a 4-atom Sb cluster on Si(111), with one CH3 on each top Si atom, lowest form found, unreacted with the surface | r2SCAN+rVV10 (remark: this method missed its lab check; may include a change of the surface itself) | energy required to detach a single atom from the cluster onto the bare surface as an isolated adatom 3.75 eV